Simulation summary

Within HSE06-D3(BJ) on r2SCAN+rVV10 geometries, a bilayer of MoSiGeN4 (N-Si-N-Mo-N-Ge-N from the bottom) on WSi2N4 in AbBcBbA CbBaBbC stacking (sites lettered from the bottom, anions in capitals, strained to a common lattice) (remark: not checked against measurements) is found to have a potential step ΔV (upper minus lower vacuum) of -583.4 mV.
Within HSE06-D3(BJ) on r2SCAN+rVV10 geometries, 4L GaSe (AbbA/CaaC/AbbA/BaaB) (sites lettered from the bottom, anions in capitals) (remark: not checked against measurements) is found to have a potential step ΔV (upper minus lower vacuum) of -1.4 mV and a P_2D (out of plane, positive upward) of -0.012 pC/m.
Within HSE06-D3(BJ) on r2SCAN+rVV10 geometries, a bilayer of GaSe-type GaInS2 (S-Ga-In-S from the bottom) on SnSe2 in AbC AbbA stacking (sites lettered from the bottom, anions in capitals, strained to a common lattice) (remark: not checked against measurements) is found to have a potential step ΔV (upper minus lower vacuum) of -350.4 mV.
a bilayer of ZrSSe (S-Zr-Se from the bottom) on SnS2 in AbC AcB stacking (sites lettered from the bottom, anions in capitals, strained to a common lattice) was studied in rev-vdW-DF2 (remark: not checked against measurements), where its potential step ΔV (upper minus lower vacuum) equals 31.7 mV, its ω_shear (rigid layers) equals 14.4 cm⁻¹ and its rigid-layer breathing mode frequency equals 33.2 cm⁻¹.
Within optB86b-vdW, a bilayer of ZrSSe (S-Zr-Se from the bottom) on ZrSe2 in AbC CbA stacking (sites lettered from the bottom, anions in capitals, strained to a common lattice) (remark: not checked against measurements) is found to have a potential step ΔV (upper minus lower vacuum) of -80.0 mV.
a bilayer of GaSe-type Ga2SSe (Se-Ga-Ga-S from the bottom) on HfS2 in AbC BccB stacking (sites lettered from the bottom, anions in capitals, strained to a common lattice) was studied in HSE06-D3(BJ) on r2SCAN+rVV10 geometries (remark: not checked against measurements), where its potential step ΔV (upper minus lower vacuum) equals -211.1 mV.
Within optB86b-vdW, the SWSe/SeWS bilayer of Janus WSSe in the AbA BcB configuration (at -2% biaxial strain, sites lettered from the bottom, anions in capitals) (remark: not checked against measurements) is found to have a potential step ΔV (upper minus lower vacuum) of -28.9 mV, an ω_shear (rigid layers) of 14.5 cm⁻¹, a rigid-layer breathing mode frequency of 26.2 cm⁻¹, a valence band splitting at the K point (top two bands) of 38 meV and a change in average atomic-site electrostatic potential from the bottom layer to the top layer of -26.5 mV.
Within HSE06-D3(BJ) on r2SCAN+rVV10 geometries, AbbA/CaaC/BccB/CbbC-stacked 4-layer GaS (sites lettered from the bottom, anions in capitals) (remark: not checked against measurements) is found to have a potential step ΔV (upper minus lower vacuum) of 14.2 mV and a P_2D (out of plane, positive upward) of 0.126 pC/m.
a bilayer of GaSe-type GaInSe2 (Se-Ga-In-Se from the bottom) on SnSe2 midway between AbC AccA and AbC BaaB stacking (sites lettered from the bottom, anions in capitals, strained to a common lattice) was studied in HSE06-D3(BJ) on r2SCAN+rVV10 geometries (remark: not checked against measurements), where its potential step ΔV (upper minus lower vacuum) equals -246.0 mV.
Within HSE06-D3(BJ) on r2SCAN+rVV10 geometries, a bilayer of H-WSTe (S-W-Te from the bottom) in AbA BcB stacking (sites lettered from the bottom, anions in capitals) (remark: not checked against measurements) is found to have a potential step ΔV (upper minus lower vacuum) of 2824.6 mV.
a bilayer of boron phosphide on WSSe (Se-W-S from the bottom) in AbA Bc stacking (sites lettered from the bottom, anions in capitals, strained to a common lattice) was studied in optB86b-vdW (remark: not checked against measurements), where its potential step ΔV (upper minus lower vacuum) equals -558.4 mV, its ω_shear (rigid layers) equals 28.5 cm⁻¹ and its rigid-layer breathing mode frequency equals 56.8 cm⁻¹.
a parallel MgBr2/ZrSe2 bilayer (MgBr2 on top) halfway between AbC AbC and AbC BcA stacking (sites lettered from the bottom, anions in capitals, strained to a common lattice) was studied in optB86b-vdW (remark: not checked against measurements), where its potential step ΔV (upper minus lower vacuum) equals 123.2 mV.
Within rev-vdW-DF2, bilayer CdBr2 (antiparallel, AbC AcB stacking) (sites lettered from the bottom, anions in capitals) (remark: not checked against measurements) is found to have a potential step ΔV (upper minus lower vacuum) of 3.1 mV, an ω_shear (rigid layers) of 12.9 cm⁻¹, a rigid-layer breathing mode frequency of 25.3 cm⁻¹ and a change in average atomic-site electrostatic potential from the bottom layer to the top layer of 3.3 mV.
1L MgCl2 on 1L GaS with parallel alignment and AbbA-CaB stacking order (sites lettered from the bottom, anions in capitals, strained to a common lattice) was studied in HSE06-D3(BJ) on r2SCAN+rVV10 geometries (remark: not checked against measurements), where its potential step ΔV (upper minus lower vacuum) equals 79.0 mV.
Within optB86b-vdW, a bilayer of SnSSe (S-Sn-Se from the bottom) midway between AbC AcB and AbC BaC stacking (sites lettered from the bottom, anions in capitals) (remark: not checked against measurements) is found to have a potential step ΔV (upper minus lower vacuum) of 569.4 mV.
a bilayer of HfSSe (S-Hf-Se from the bottom) on HfSe2 in AbC CaB stacking (sites lettered from the bottom, anions in capitals, strained to a common lattice) was studied in HSE06-D3(BJ) on r2SCAN+rVV10 geometries (remark: not checked against measurements), where its potential step ΔV (upper minus lower vacuum) equals -47.7 mV.
a bilayer of BiTeI (Te-Bi-I from the bottom) in AbC AcB stacking (sites lettered from the bottom, anions in capitals) was studied in optB86b-vdW (remark: not checked against measurements), where its potential step ΔV (upper minus lower vacuum) equals -763.7 mV, its ω_shear (rigid layers) equals 11.2 cm⁻¹ and its rigid-layer breathing mode frequency equals 21.7 cm⁻¹.
an antiparallel bilayer of CdI2-type ZnBr2 on SnSe2 midway between AbC AcB and AbC BaC stacking (sites lettered from the bottom, anions in capitals, strained to a common lattice) was studied in HSE06-D3(BJ) on r2SCAN+rVV10 geometries (remark: not checked against measurements), where its potential step ΔV (upper minus lower vacuum) equals 71.0 mV.
a CdCl2 layer stacked antiparallel on ZrSe2 in the AbC CbA configuration (sites lettered from the bottom, anions in capitals, strained to a common lattice) was studied in rev-vdW-DF2 (remark: not checked against measurements), where its potential step ΔV (upper minus lower vacuum) equals 85.7 mV.
single-layer HfSe2 capped with an oppositely oriented MgBr2 monolayer in the AbC BaC arrangement (sites lettered from the bottom, anions in capitals, strained to a common lattice) was studied in HSE06-D3(BJ) on r2SCAN+rVV10 geometries (remark: not checked against measurements), where its potential step ΔV (upper minus lower vacuum) equals 56.7 mV.
Within optB86b-vdW, bilayer Ga2Te3 in the α-In2Se3 structure with oppositely polarized layers (octahedral sides inward, AbBcA BaCcB stacking) (sites lettered from the bottom, anions in capitals) (remark: not checked against measurements; rough, as the gap is nearly or fully closed; a layer's own planes slip at some shifts, so it may keep its form only by symmetry) is found to have a potential step ΔV (upper minus lower vacuum) of 17.3 mV, an ω_shear (rigid layers) of 12.3 cm⁻¹, a rigid-layer breathing mode frequency of 20.4 cm⁻¹ and a change in average atomic-site electrostatic potential from the bottom layer to the top layer of 9.0 mV.
Within rev-vdW-DF2, a bilayer of ZrSSe (Se-Zr-S from the bottom) on ZrS2 in AbC BaC stacking (sites lettered from the bottom, anions in capitals, strained to a common lattice) (remark: not checked against measurements) is found to have a potential step ΔV (upper minus lower vacuum) of -48.2 mV, an ω_shear (rigid layers) of 15.6 cm⁻¹ and a rigid-layer breathing mode frequency of 36.9 cm⁻¹.
a bilayer of GaSe-type Ga2SeTe (Se-Ga-Ga-Te from the bottom) on SnSe2 in AbC CbbC stacking (sites lettered from the bottom, anions in capitals, strained to a common lattice) was studied in rev-vdW-DF2 (remark: not checked against measurements; rough, as the gap is nearly or fully closed), where its potential step ΔV (upper minus lower vacuum) equals 512.1 mV.
bilayer GaSe-type Ga2SeTe, AbbA BccB stacking, top layer flipped relative to the bottom one so that Te faces Te, top layer Te-Ga-Ga-Se from the bottom (sites lettered from the bottom, anions in capitals) was studied in optB86b-vdW (remark: not checked against measurements), where its potential step ΔV (upper minus lower vacuum) equals -36.5 mV, its ω_shear (rigid layers) equals 13.1 cm⁻¹, its rigid-layer breathing mode frequency equals 22.9 cm⁻¹ and its change in average atomic-site electrostatic potential from the bottom layer to the top layer equals -37.7 mV.